Calculated properties

Crystal & Symmetry & Case & Theory & Result \\
\hline
TaRuPd2 & P4/mmm & (001) surface, ending in TaRu over 2 Pd and, on the other side, ending in 2 Pd over TaRu & r2SCAN & avg. surface energy γ$_s$ 2.42 J/m2; half the trace of the mean surface stress tensor (tensile positive) 2.2 N/m \\
Y2ScN3 & P-3m1 & (10-11) surface, ending in half a plane of Sc over N & r2SCAN & vertical relaxation of surface scandium (negative towards the centre of the slab) -0.30 Å \\